Simulation summary

## gas-phase NiH homolysis to Ni and H
B2GP-PLYP-D3(BJ)//ωB97X-D3(BJ) results
remark: not checked against measurements; the double hybrid and the other functionals disagree; spin-contaminated
bond dissociation energy D_0: 1.94 eV

## gas-phase dissociative electron attachment e⁻ + ZnEt(tBu) → Zn(tBu) + C2H5⁻
r2SCAN-D4//ωB97X-D3(BJ) results
remark: not checked against measurements
reaction threshold energy from thermochemistry at 0 K: 2.85 eV

## self-trapped holes (a peroxide at charge +2) in amorphous InGaZnO4 of low density (4.75 g/cm³), on atoms within a few Å of an O site at the top of the valence band, originally bonded to Zn at 1.85 Å, Zn at 1.91 Å, In at 2.08 Å
DD-PBE0 results
remark: a learned potential made the glass; not checked against measurements, and a related check on crystals missed; a single hole may be bound too weakly; one site in one model; includes a lasting rearrangement of the glass
effective correlation energy U_eff: -0.21 eV

## electron-attachment-induced cleavage of vapor-phase TiCl(OH) into neutral Ti(OH) and the atomic chlorine anion
PBE0-D3(BJ)//ωB97X-D3(BJ) results
remark: not checked against measurements; a ground state's spin is unsure
reaction threshold energy from thermochemistry at 0 K: 1.59 eV